Calculated properties

DFT (PBEsol) predicts that W2RuAg (space group P4/mmm) has an elastic stiffness c13 of 204.8 GPa, an elastic stiffness c33 of 424.7 GPa, an elastic stiffness c44 of 162.3 GPa and a Poisson's ratio (Hill) of 0.306.
hybrid DFT (HSE06) predicts that Ti2BiAs (space group R-3m) has an elastic stiffness c13 of 76.51 GPa, an elastic stiffness c33 of 167.9 GPa, an elastic stiffness c44 of 75.06 GPa, a Poisson's ratio (Hill) of 0.281, a longitudinal sound velocity v_l (polycrystalline) of 4.704 km s⁻¹ and a transverse acoustic velocity v_T in polycrystalline form of 2.596 km s⁻¹.
SOGGA gives Zr₂CdAl (space group P4/mmm, No. 123) an elastic stiffness c13 of 84.51 GPa, an elastic stiffness c33 of 140.3 GPa, an elastic stiffness c44 of 85.34 GPa, a Poisson's ratio (Hill) of 0.306, a longitudinal sound velocity v_l (polycrystalline) of 4.928 km s⁻¹ and a transverse acoustic velocity v_T in polycrystalline form of 2.604 km s⁻¹.
optB88-vdW gives VCuGa2 (space group P4/mmm) an elastic stiffness c13 of 97.65 GPa, an elastic stiffness c33 of 215.6 GPa, an elastic stiffness c44 of 73.50 GPa, a Poisson's ratio (Hill) of 0.278, a longitudinal sound velocity v_l (polycrystalline) of 5.462 km s⁻¹ and a transverse acoustic velocity v_T in polycrystalline form of 3.031 km s⁻¹.
hybrid DFT (HSE06) gives KInSe₂ (space group R3̄m, No. 166) an elastic stiffness c13 of 21.56 GPa, an elastic stiffness c33 of 66.68 GPa, an elastic stiffness c44 of 20.54 GPa, a Poisson's ratio (Hill) of 0.279, a longitudinal sound velocity v_l (polycrystalline) of 3.789 km s⁻¹ and a transverse acoustic velocity v_T in polycrystalline form of 2.099 km s⁻¹.
r²SCAN+D3(BJ) predicts that La₂SnBr₂ (space group P3̄m1, No. 164) has an elastic stiffness c13 of 18.56 GPa, an elastic stiffness c33 of 19.81 GPa, an elastic stiffness c44 of 12.46 GPa and a Poisson's ratio (Hill) of 0.282.
DFT (r2SCAN) predicts that Ni3Fe (space group I4/mmm) has an elastic stiffness c13 of 167.3 GPa, an elastic stiffness c33 of 298.7 GPa, an elastic stiffness c44 of 132.1 GPa, a largest on-site spin moment of 3.134 μ_B, a Poisson's ratio (Hill) of 0.297 and a longitudinal sound velocity v_l (polycrystalline) of 6.193 km s⁻¹. When Ni3Fe (Cu3Au type, Pm-3m) is measured, the ordered moment is 2.97 μB (for Fe, ordered, neutron diffraction).
DFT (r2SCAN) gives SrScS2 (space group R-3m) (on the lattice of CaScS2) an elastic stiffness c13 of 84.78 GPa, an elastic stiffness c33 of 171.7 GPa, an elastic stiffness c44 of 91.84 GPa, a Poisson's ratio (Hill) of 0.263, a longitudinal sound velocity v_l (polycrystalline) of 6.810 km s⁻¹ and a transverse acoustic velocity v_T in polycrystalline form of 3.863 km s⁻¹.
DFT (r2SCAN) predicts that Ca2VO4 (space group I4/mmm) has an elastic stiffness c13 of 111.8 GPa, an elastic stiffness c33 of 261.6 GPa, an elastic stiffness c44 of 89.94 GPa, a largest on-site spin moment of 0.815 μ_B, a Poisson's ratio (Hill) of 0.272 and a longitudinal sound velocity v_l (polycrystalline) of 8.470 km s⁻¹.
r²SCAN+D3(BJ) gives ordered In₀.₅Ga₀.₅Se (space group P3m1, No. 156) an elastic stiffness c13 of 10.91 GPa, an elastic stiffness c33 of 31.89 GPa, an elastic stiffness c44 of 9.08 GPa and a Poisson's ratio (Hill) of 0.256.
hybrid DFT (HSE06) gives Mo2RhAl (space group P4/mmm) an elastic stiffness c13 of 182.9 GPa, an elastic stiffness c33 of 316.5 GPa, an elastic stiffness c44 of 162.8 GPa, a Poisson's ratio (Hill) of 0.295, a longitudinal sound velocity v_l (polycrystalline) of 6.554 km s⁻¹ and a transverse acoustic velocity v_T in polycrystalline form of 3.533 km s⁻¹.
DFT (PBEsol) predicts that Ta4ZrFe5 (space group P4/mmm) (at 6 GPa) has an elastic stiffness c13 of 188.8 GPa, an elastic stiffness c33 of 352.4 GPa, an elastic stiffness c44 of 65.13 GPa, a largest on-site spin moment of 1.020 μ_B, a Poisson's ratio (Hill) of 0.363 and a longitudinal sound velocity v_l (polycrystalline) of 5.112 km s⁻¹.